First-principles data

We ran vdW-DF-cx on Pd6AgAlGa [Fmm2] (remark: doubtful: it includes the strain energy of another functional's geometry) and found that its ΔE_mix vs. Fmmm Pd6AgAl2 and Fmmm Pd6AgGa2 is 0.135 meV/atom.